First-principles data

CdMgTe$_{2}$ (#122), +3% uniaxial strain along [001] | GGA-PBEsol | length of lattice vector a: 6.380 angstrom | lattice constant c: 13.34 angstrom | mass per unit volume: 4.795 g/cm³ | mean distance to the closest neighbouring atom: 2.798 angstrom | minimum distance from Te to its nearest neighbors: 2.792 angstrom | longest Te–X distance (X = first-shell neighbor): 2.818 angstrom
CrTaN$_{2}$ (#156) | GGA-PBEsol | V/N: 11.4 Å³/atom
ZrSi (#65) | GGA-PBE | mass per unit volume: 5.433 g/cm³ | mean distance to the closest neighbouring atom: 2.743 angstrom | length of lattice vector a: 3.927 angstrom | length of lattice vector b: 4.847 angstrom | lattice constant c: 3.831 angstrom | mean distance between the zirconium site and the 12 closest atoms: 2.984 angstrom [expt.: ZrSi (FeB type, Pnma): density 5.65 g/cm³ (x-ray)]
InGaSe2, sheet, on the lattice of InGaS2 | r²SCAN | calculated band gap: 2.02 eV
Sr2Hf2Pb2Bi (Cc) | PET-OMAD-S (machine-learned potential) | V/N: 29.2 Å³/atom
Zn$_{2}$CdMgO$_{4}$ (#156), -0.75% biaxial strain in the (0001) plane | GGA-PBEsol | V/N: 12.8 Å³/atom
PtTi$_{3}$Si$_{4}$ (#6) | PET-OMAD-S (machine-learned potential) | lowest optical phonon frequency at Γ (imaginary shown as negative): 73.45 cm⁻¹
PdCoFe$_{2}$ (#123), on the lattice of Fe2CoNi | LDA (remark: doubtful) | magnetization M: 1.59 μB/atom